| Compound | Case | Functional | Remark | Segregation energy (mid-slab reference, negative values favourable) [eV per N] |
|---|---|---|---|---|
| isolated slab with 6 metal-atom layers built from bulk P21/c ZrO2 in the (001) orientation | 2×1 cell, bare, doped with 1 N for O and 1 F for O per 54 Å² cell, dopants in the outermost cation layer | LDA on r2SCAN+rVV10 geometries | the same calculation in r2SCAN+rVV10 missed its lab check | -0.778 |
| (100)-oriented freestanding β-Ga2O3 (C2/m) film 6 cation layers thick | indexed on a 12.2 × 3.0 × 5.8 Å cell, 2×1 cell, bare, doped with 2 N for O and 1 O vacancy per 35 Å² cell, dopants in the outermost cation layer | r2SCAN on r2SCAN+rVV10 geometries | the same calculation in r2SCAN+rVV10 missed its lab check | 0.028 |